First-principles data

compound; case; functional; remark; result
amorphous gallium-zinc oxide (1:5 Ga:Zn); "Zn atom (bonded to 3 O and 1 H; to 4 O without the defect; 1.71 Å from the defect) (the lower in coupling of 2 such) at an O vacancy holding two H (charge 0; as two H on metals; the missing O was bonded to 1 Ga and 3 Zn; nearest metals Ga at 1.8 Å, Zn at 2.0 Å, Zn at 2.7 Å, Zn at 2.8 Å and Zn at 3.1 Å)"; HSE06 on r2SCAN geometries; "such values missed their lab check; a learned potential made the glass"; quadrupole coupling C_Q of ⁶⁷Zn -14.3 MHz
amorphous Ga-Zn oxide (Ga:Zn = 1:2); Zn atom (bonded to 4 O at 1.89 to 2.02 Å) (the lower in coupling of 2 such), defect-free, quenched sample 7; r2SCAN meta-GGA; "such values missed their lab check; a learned potential made the glass"; "quadrupole coupling C_Q of ⁶⁷Zn -19.3 MHz; field-gradient asymmetry η 0.68"